Task: estimate the HSE06+D3 result for a sheet of AsSe2 (C2) (1 layer).
Answer: calculated E_gap 2.63 eV